Computed values

r²SCAN run on amorphous InGaZnO4, Zn atom (bonded to 5 O; 3.87 Å from the defect) at an O vacancy (charge 0; the missing O was bonded to 2 In, 1 Ga and 1 Zn; nearest metals In at 2.0 Å, In at 2.1 Å, Ga at 2.4 Å, Zn at 2.4 Å and In at 3.2 Å) (remark: such values missed their lab check; a learned potential made the glass) finished: ⁶⁷Zn NQCC (C_Q) = -9.2 MHz, quadrupolar asymmetry = 0.75
HSE06 on r2SCAN geometries run on amorphous In-Ga-Zn oxide (In:Ga:Zn = 1:1:4), Zn atom (bonded to 4 O at 1.92 to 2.07 Å), defect-free, quenched sample 4 (remark: such values missed their lab check; a learned potential made the glass; the sign means little, as η is near 1) finished: ⁶⁷Zn NQCC (C_Q) = -20.9 MHz